Computed values

Compound  System  Method  Remark  ⁷¹Ga QCC (C_Q) [MHz]  Electric field gradient asymmetry parameter
amorphous InGaZnO4  Ga atom (with a share of the trapped electrons; neighbours O at 1.85, 1.88 and 1.89 Å; nearest metal Zn at 2.48 Å; 1.71 Å from the defect) at an O vacancy (charge 0; the missing O was bonded to 1 Ga and 2 Zn; nearest metals Zn at 1.6 Å, Ga at 1.7 Å, Zn at 1.8 Å, Zn at 2.7 Å and Zn at 3.3 Å)  LAK on r2SCAN geometries  such values missed their lab check; a learned potential made the glass; the sign means little, as η is near 1  -12.8  0.86